- Ag4Al3GaSe4Te4 (space group C2): DFT-PBEsol mean interatomic distance between aluminum and its 4 nearest neighbouring atoms 2.518 Å, mean interatomic distance between gallium and its 4 nearest neighbouring atoms 2.530 Å
- PtNiSi2 (platinum nickel silicide) (space group #31), Pd-for-Ni substitution, doped with 25% palladium, biaxially strained by -3.6% in the ordered crystal's own (010) plane: DFT-PBE N(E) within ~0.4 eV of E_F 0.277 states/eV per atom
- Ti-V-Mn-Fe compound TiVMnFe (space group #99): DFT-PBEsol formation energy -0.36 eV/atom
- ZrTi3N4 (zirconium titanium nitride) (space group #166), (11-20) surface plane, 6.1-Å-thick slab: DFT-PBE N(E) within ~0.2 eV of E_F 0.508 states/eV per atom
- alpha-SnSe (space group Pnma), sheet, 1 layer: rev-vdW-DF2 (remark: doubtful) reciprocal of the direction-averaged inverse hole effective mass 0.125 m_e
- TiNiGe2 (titanium nickel germanide) (space group #31): DFT-PBE (remark: doubtful: it includes the strain energy of another functional's geometry) formation energy -0.31 eV/atom
- hcp hafnium(10-10), 5.5-Å-thick slab: DFT-PBE N(E) within ~0.2 eV of E_F 1.454 states/eV per atom
- BaSrO2 (barium strontium oxide) (space group #123), (110) surface plane, 8.0-Å-thick slab: PBE0@PBE calculated smallest valence-to-conduction band gap at the same k-point 3.833 eV
- Ru-Cu-Al compound RuCu2Al6 (space group #164), neutral missing Cu atom, 36-atom supercell, referenced to the pure elements: DFT-PBEsol formation energy 0.96 eV
- GeSc2Te4(100) (space group #119), 5.9-Å-thick slab: HSE03 calculated E_g 1.26 eV
- Ni-Ag compound Ni2Ag3, (100) thin film, around 8 angstroms thick, outermost silver swapped out for gold: DFT (r2SCAN) (remark: doubtful) N(E) within ~0.2 eV of E_F 0.762 states/eV per atom, near-E_F spin polarization -60.10 %
- HfMoN2 (space group P-6m2): DFT-PBEsol second-order elastic constant C13 224.1 GPa, second-order elastic constant C33 496.7 GPa, second-order elastic constant C44 118.2 GPa, Poisson's ratio (Hill) 0.313, longitudinal acoustic velocity (polycrystalline average) 6.419 km s⁻¹, v_t (polycrystal) 3.351 km s⁻¹
- 4H-CdI2 (space group P63mc), sheet, 2 layers: DFT (LDA) conduction-band effective mass 0.41 m_e
- Mo2S3Te (space group Cm), sheet, 1 layer: DFT (LDA) (remark: doubtful: it includes the strain energy of another functional's geometry) formation energy -0.83 eV/atom
- Fe-Co-Ga compound Fe2Co3Ga (space group #123), (110) surface plane, 6.0-Å-thick slab: DFT-PBEsol work function φ 4.93 eV
- Ge5Si (space group P21), B substituting for Si, 1 in 4: DFT-PBEsol (remark: doubtful) substitutional energy 0.85 eV
- KNaAg4S3 (potassium sodium silver sulfide) (space group #8): PET-OMAD-S (machine-learned potential) formation energy -0.45 eV/atom
- GeO8Si2Sn (space group #1): DFT-PBE conduction-band effective mass 0.66 m_e
- MgO (magnesium oxide), (110) thin film, around 14 angstroms thick, outermost magnesium swapped out for zinc: DFT (LDA) conduction band minimum below the vacuum level 4.29 eV
- B20 ruthenium monosilicide, neutral F interstitial defect, silicon-rich, 32 atoms/cell: DFT-PBEsol formation energy 2.03 eV
- Lu-Al compound LuAl3 (space group #194), (0001) surface plane, 4.6-Å-thick slab: BLYP work function φ 2.86 eV
- Li-Mg compound Li4Mg (space group #12), (100) surface plane, 20.5-Å-thick slab: DFT (r2SCAN) work function φ 3.07 eV
- bcc iron (space group #229): DFT-PBE net magnetic moment μ 2.19 μB per atom [measured: saturation moment per atom = 2.217 μB]
- BaCaCu4O4 (space group I-4m2): TPSS (remark: doubtful: it includes the strain energy of another functional's geometry) formation energy -1.32 eV/atom